DFT results

[RPA@r²SCAN] NbVB2 [Pm]: energy of mixing from NbB and VB in the Cmcm structure = 45.19 meV/atom